| compound | case | functional | remark | segregation energy from the same defect in bulk Al3Sc (negative if bound) [eV] |
|---|---|---|---|---|
| diffusion of the Al vacancy along the coincidence interface of Al3Sc(111) with N-terminated wurtzite AlN(000-1) | matched at 4:13 surface cells, rotated by 13.9°, AlN strained by 3.2% and 3.2% | RPBE | the same calculation in r2SCAN missed its lab check; an idealized interface | -0.61 |